## Ge(100)-p(2×2) (clean, buckled dimers), surface Ge atom (bonded to 3 Ge, and to Co of the adsorbate; 0.5 Å below the adsorbate-free surface's top heavy atom) beside intact adsorbed dicobalt hexacarbonyl tert-butylacetylene, surface coverage 0.78 nm⁻²
HSE06 ΔSCF on r2SCAN+rVV10 geometries results
remark: its lab check passed, but had no case like this; partly dissociated, with a bond stretched by over 18%; a 3p hole stands in for the 3d one
core-level Ge 3d5/2 binding energy (from the vacuum level of the adsorbate-free surface, calibrated to one measured line): 33.86 eV
core-level Ge 3d5/2 binding-energy shift (relative to the substrate's own line): 0.04 eV

## p(2×2) asymmetric-dimer phase of clean Si0.5Ge0.5(100), surface Ge atom (bonded to 2 Si and Ge, and to C of the adsorbate; 0.5 Å below the adsorbate-free surface's top heavy atom) beside intact adsorbed acetylacetone (enol), surface coverage 0.82 nm⁻²
PBEsol ΔSCF on r2SCAN+rVV10 geometries results
remark: one random arrangement of the alloy; a 3p hole stands in for the 3d one
core-level Ge 3d5/2 binding energy (from the vacuum level of the adsorbate-free surface, calibrated to one measured line): 33.89 eV
core-level Ge 3d5/2 binding-energy shift (relative to the substrate's own line): -0.04 eV